B19 MoRh, (001) slab, d_slab = 9.6 Å | PBEsol | DOS within ~0.2 eV of E_F: 1.034 states/eV per atom
lanthanum rhodium arsenide La2RhAs2 (P6_3/mmc, hexagonal), (11-20) slab, d_slab = 6.4 Å | HSE06 | DOS within ~0.2 eV of E_F: 0.626 states/eV per atom
BaNbRhAs2 (I-4m2), (100) surface, 8.2 Å film | r2SCAN+SOC | DOS within ~0.2 eV of E_F: 0.681 states/eV per atom
intermetallic HfZr2Ga2 (P4/mbm, tetragonal), (100) slab, d_slab = 10.8 Å | r2SCAN | DOS within ~0.2 eV of E_F: 1.165 states/eV per atom
intermetallic Ti5Rh4Pt (P4/mmm, tetragonal), (110) slab, d_slab = 4.1 Å | HSE06 | DOS within ~0.2 eV of E_F: 0.704 states/eV per atom
intermetallic Mg5Zn4 (I4/mmm, tetragonal), (100) slab, d_slab = 4.4 Å | r2SCAN+D3(BJ)-ATM | DOS within ~0.2 eV of E_F: 0.463 states/eV per atom
intermetallic Pd7Cu4Ga (P-3m1, trigonal), (10-10) slab, d_slab = 11.0 Å | r2SCAN | DOS within ~0.2 eV of E_F: 0.453 states/eV per atom
niobium selenide Nb5Se4 (I4/m, tetragonal), (110) slab, d_slab = 13.9 Å | HSE03 | DOS within ~0.2 eV of E_F: 0.361 states/eV per atom
AlB2 (P6/mmm), (11-20) surface, 7.5 Å film | r2SCAN | DOS within ~0.2 eV of E_F: 0.177 states/eV per atom
intermetallic NiAu2Zn3 (P4/mmm, tetragonal), (110) slab, d_slab = 8.5 Å | HSE06 (remark: doubtful) | DOS within ~0.2 eV of E_F: 0.299 states/eV per atom
Zr4InSiC2 (P-6m2, hexagonal), (11-20) slab, d_slab = 5.0 Å | r2SCAN | DOS within ~0.2 eV of E_F: 0.707 states/eV per atom
TaSn2 (P6222), (11-20) surface, 8.9 Å film | HSE06 | DOS within ~0.2 eV of E_F: 0.404 states/eV per atom
TmS (Fm-3m), (001) surface, 5.5 Å film | PBEsol (remark: doubtful: the average over energy may be far from the value at the Fermi level itself, and can even change the other way) | DOS within ~0.2 eV of E_F: 4.704 states/eV per atom
intermetallic V2Pd3 (Cmcm, orthorhombic), (001) slab, d_slab = 6.5 Å | r2SCAN | DOS within ~0.2 eV of E_F: 0.873 states/eV per atom | spin polarisation near the Fermi level: 30.90 % | largest atomic spin magnetic moment: 2.264 μ_B
intermetallic Nb4Ru (C2/m, monoclinic), (110) slab, d_slab = 12.7 Å | PBEsol | DOS within ~0.2 eV of E_F: 1.021 states/eV per atom
AgCuTeO (P4/nmm), (100) surface, 3.8 Å film | r2SCAN (remark: doubtful) | DOS within ~0.2 eV of E_F: 0.316 states/eV per atom
intermetallic Ti2Pt2Pd (P4/mbm, tetragonal) | PBEsol | DOS within ~0.2 eV of E_F: 0.690 states/eV per atom
intermetallic Ti4CuAl3 (R3m, rhombohedral), (11-20) slab, d_slab = 4.3 Å | r2SCAN | DOS within ~0.2 eV of E_F: 1.002 states/eV per atom
La2NTe (P4/nmm), (100) surface, 9.4 Å film | rMS-RPBEl | DOS within ~0.2 eV of E_F: 0.642 states/eV per atom
cerium disilicide (CeSi2) (I4_1/amd, tetragonal), (110) slab, d_slab = 7.1 Å | r2SCAN (remark: doubtful: the average over energy may be far from the value at the Fermi level itself, and can even change the other way) | DOS within ~0.2 eV of E_F: 1.678 states/eV per atom
intermetallic WCo5 (P-62m, hexagonal), (10-10) slab, d_slab = 3.8 Å | PBEsol | DOS within ~0.2 eV of E_F: 1.631 states/eV per atom | spin polarisation near the Fermi level: -45.35 % | largest atomic spin magnetic moment: 1.379 μ_B
titanium cobalt nickel silicide Ti2CoNi2Si4 (P3m1, trigonal), (11-20) slab, d_slab = 3.8 Å | r2SCAN | DOS within ~0.2 eV of E_F: 0.683 states/eV per atom
lanthanum gallium selenide La5GaSe4 (I4/m, tetragonal), (100) slab, d_slab = 19.2 Å | PBEsol | DOS within ~0.2 eV of E_F: 0.529 states/eV per atom
Sc2Cu2Bi (P4/mbm) | r2SCAN | DOS within ~0.2 eV of E_F: 0.376 states/eV per atom